Calculated properties

gaseous Sb(SiMe3)3, name: tris(trimethylsilyl)antimony | ωB97X-D3(BJ) | Sb-Si distance (center to ligand): 2.523 Å | Si-Sb-Si angle: 98 degrees